Crystal; Symmetry; System; Method; Remark; Formation energy [eV]
YB; R3̄m; neutral yttrium self-interstitial, 28-atom supercell, B-rich conditions; r²SCAN+D3(BJ)-ATM; -; 5.30
Ta5WAl2C4; P-3m1; neutral Ta interstitial, 48-atom cell, from the pure elements; MACE-MPA-0 (machine-learned potential); doubtful: the cells may differ in a second way, such as a distortion that only some of them made, so their differences needn't come from the stated change; 1.48
MoTaC₂; P6̄; neutral tantalum-site vacancy (site 2 of 3), 36-atom supercell, referenced to the pure elements; r²SCAN; -; 7.34
La₂BaSe₃; P3̄m1; neutral antisite barium on the lanthanum sublattice, 24-atom supercell, referenced to the pure elements; DFT-LDA; doubtful: it includes the strain energy of another functional's geometry; -0.12
CuPt₂; P3m1; neutral platinum-site vacancy (site 1 of 4), 36-atom supercell, Pt-rich conditions; GGA-PBEsol; -; 1.51
Nb₃ScBa₄O₁₂; Im3̄m; neutral niobium-site vacancy, 40-atom supercell, referenced to the pure elements; rMS-RPBEl; doubtful: it includes the strain energy of another functional's geometry; 5.05
In₈P₆AsSb; Pm; neutral antisite antimony on the indium sublattice (site 3 of 8), 32-atom supercell, referenced to the pure elements; r²SCAN+D3(BJ); -; 1.97
Pb4S2SeTe; P-1; neutral Li interstitial, 32-atom cell, from the pure elements; LAK; doubtful: it includes the strain energy of another functional's geometry; 0.21
Ni7Si; Fm-3m; neutral Si vacancy, 32-atom cell, Ni-rich; r²SCAN; -; 1.75
Cd6ZnS2Se5; R3m; neutral Zn-on-Cd antisite (site 1 of 6), 42-atom cell, from the pure elements; HSE; doubtful: it includes the strain energy of another functional's geometry; -0.24
Al₆CuRu; P2/m; neutral ruthenium-site vacancy, 32-atom supercell, referenced to the pure elements; r²SCAN; -; 2.03
Sr2RhZn; R3m; neutral Sr vacancy (site 2 of 2), 28-atom cell, from the pure elements; r²SCAN; -; 2.19